{"formula": "Cu2SnCl6", "sg": "R-3", "xc": "r2SCAN+rVV10", "volume [Å3/atom]": 22.4}